Q: What does HSE06 give for a missing yttrium atom in cubic Y2O3 (Ia-3) (Y site with 6 O ligands, mean bond length 2.28 Å, net spin moment 3 μB when the charge is +2 and 2 μB when it is +1) (remark: the spin is unsure; such energies were too low in their lab check)?
A: The vertical emission energy if radiative (electron capture at charge +2) is 3.77 eV.

Q: What does optB88-vdW//rev-vdW-DF2 give for the dissociation of adsorbed CH3CH2CH into adsorbed CH3CH2C and H on Ir(100) (remark: the same calculation in rev-vdW-DF2 missed its lab check)?
A: The activation barrier from the adsorbed reactant is 0.24 eV.

Q: What does r²SCAN+rVV10//rev-vdW-DF2 give for the reaction Rh(C2H4)2(acac)* → Rh(CH3C(O)CHC(CH2)O)(C2H4)2* + H* on Rh(111) precovered with 10.2 Si per nm² (1.57 nm² cell, acac: acetylacetonate) (remark: the same calculation in rev-vdW-DF2 missed its lab check on clean surfaces' barriers; the surface itself rearranges; the slab's lower magnetic state isn't used)?
A: The energy of the transition state relative to the gas-phase reactant is -3.17 eV.

Task: estimate the r²SCAN+rVV10 with HSE06 band edges result for Ba on Mo's site in 2H-MoSe2 (P63/mmc) (in the growth that favours it most, with chemical potentials relative to the elements of -4.64 eV for Ba and -1.99 eV for Mo) (remark: the defect may not keep this charge in a larger cell; not checked against measurements).
Answer: formation energy with Fermi level at valence band top (charge +2) 7.53 eV

Task: estimate the PBEsol result for the band of the bend of OH bonded to Hf and Si (one mode per cell) at the reacting site before the step O-Hf(OMe)3* + H2O → O-Hf(OH)(OMe)2* + MeOH (earlier: Hf(OMe)4 monomer binds at O-H and loses OMe as MeOH) on hydroxylated (101) face of α-cristobalite SiO2 with 4.9 OH nm⁻² present as single silanols (1.6 nm² surface cell) (remark: such values missed their lab check in r2SCAN+rVV10).
Answer: harmonic wavenumber 913 cm-1

Q: What does HSE06 on r²SCAN geometries give for an H atom (neighbours Ga at 1.58 Å (which has 3 O); nearest O at 2.50 and 2.62 Å) at an O vacancy with one H 6.0 Å away (charge -1; as H on metal; the missing O was bonded to 1 In and 2 Ga; the metals nearest to the vacant site are In at 2.0 Å, Zn at 2.3 Å, Ga at 2.5 Å, Ga at 3.0 Å and In at 3.1 Å) in a-In–Ga–Zn–O with cation ratio In:Ga:Zn = 2:3:1 (remark: such values missed their lab check, which had only other elements; a learned potential made the glass; it may ionize in a larger cell; metals trap two of the electrons, and in HSE06 such forms are almost never as stable as charge +1)?
A: The quadrupole coupling C_Q of ²H is 0.069 MHz and the field-gradient asymmetry η is 0.17.

Task: estimate the ωB97X-D3(BJ) result for gaseous BMe2(acac) (name: (acetylacetonato)dimethylborane).
Answer: zero-point energy 5.264 eV

Task: estimate the r²SCAN+rVV10 result for the reaction GeCl2(g) → GeCl2* (addition to dangling bonds; the Ge atom bridges the two sites) at the two atoms of one dimer (bare Ge and bare Ge) on chlorine-passivated (2×1) reconstruction of the germanium (001) surface, outside the reaction site (2.56 nm² supercell) (remark: one of the step's bonds has already formed).
Answer: zero-point correction to the adsorption energy before reaction 0.03 eV

Q: What does RPBE ΔSCF on r²SCAN+rVV10 geometries give for a C atom (bonded to 2 H and 2 C) of intact adsorbed CpH on bare NiSi(010), in the setting Pnma, whose b is the shortest axis (coverage 0.89 per nm²) (remark: not checked against measurements; the thin slab distorts; the surface is metastable, as it has a lower form)?
A: The core-level C 1s binding-energy shift (relative to C bonded to 2 H and 2 C in gaseous CpH, after adding the adsorbate-free surface's work function) is -1.87 eV.

Q: What does RPBE//r²SCAN+rVV10 give for the reaction GaCl(g) + H* → GaHCl* (insertion in a surface bond) at a surface Al atom on AlN(0001):H (3/4 ML H, 1.00 nm² supercell) (remark: not checked against measurements; a lower path may exist; other bonds change too)?
A: The activation barrier (from the start of the path) is 2.54 eV, the transition-state energy (relative to the separated reactants) is 0.84 eV and the reverse barrier is 2.20 eV.

Task: estimate the r²SCAN ΔSCF on HSE06 geometries result for a Ga atom (bonded to 3 N at 1.93 to 1.94 Å; 2.0 Å from the defect's centre; 1.0 Å into the GaN from the interface at the Ga face (0001) of GaN) at an N vacancy (charge +1; 1.6 Å into the GaN from the interface at the Ga face (0001) of GaN) in a stack of fully strained Al0.25Ga0.75N epilayer on GaN(0001) (remark: atoms' shifts narrowly missed their lab check; one small model of the interface; the alloy is an ordered stand-in).
Answer: core-level Ga 2p binding-energy shift (relative to the same atom without the defect) 0.53 eV

Q: What does LAK on r²SCAN geometries give for an H atom (neighbours In at 1.86 Å (which has 4 O), In at 2.17 Å (5 O); nearest O at 2.39 and 2.51 Å) at interstitial H (charge -1; as H on metal; nearest metals In at 1.9 Å, In at 2.2 Å, In at 2.7 Å, In at 2.8 Å and Ga at 2.9 Å) in a-In–Ga–Zn–O with cation ratio In:Ga:Zn = 3:2:1 (remark: such values missed their lab check, which had only other elements; a learned potential made the glass; usually not the lowest form at this charge)?
A: The quadrupole coupling C_Q of ²H is 0.042 MHz and the field-gradient asymmetry η is 0.40.

Task: estimate the DD-r²SCAN result for B on Si's site next to C on Si's site in β-Si3N4 (P63/m) (net spin 2 μB at charge +1 and 1 μB at charge 0, in a metastable form at charge 0) (remark: such barriers missed their lab check, and real ones can be far lower).
Answer: Marcus capture barrier (hole capture at charge 0) 0.02 eV

Q: What does r2SCAN give for an O atom (bonded to 3 Ga; 3.57 Å from the defect) at an O vacancy (charge +2; the missing O was bonded to 3 Ga; nearest metals Ga at 1.9 Å, Ga at 2.2 Å, Ga at 2.9 Å, Ga at 3.0 Å and Ga at 3.2 Å) in Ga2O3 with an amorphous structure (remark: such values missed their lab check; a learned potential made the glass; includes a lasting rearrangement of the glass)?
A: The quadrupole coupling C_Q of ¹⁷O is -4.05 MHz and the field-gradient asymmetry η is 0.82.

Task: estimate the HSE06 on r²SCAN geometries result for an O atom (bonded to 2 In and 2 Zn; 2.63 Å from the defect) at an O vacancy (charge +2; the missing O was bonded to 2 In and 2 Zn; nearest metals In at 2.2 Å, Zn at 2.2 Å, In at 2.4 Å, Zn at 2.5 Å and Zn at 3.2 Å) in amorphous ternary oxide containing indium and zinc in a mole ratio of 1 to 5 (remark: such values missed their lab check; a learned potential made the glass; the structure isn't a minimum in HSE06).
Answer: quadrupole coupling C_Q of ¹⁷O 2.82 MHz

Q: What does r2SCAN give for a calcium atom occupying a tin lattice site in tetragonal rutile SnO2 (spin magnetic moments of 2 and 1 μB in charge states 0 and -1, respectively) (remark: the spin is unsure; a lower electronic state was found; such energies were too low in their lab check)?
A: The vertical emission energy if radiative (electron capture at charge 0) is 1.36 eV and the vertical photoionization energy (hole release from charge 0) is 0.41 eV.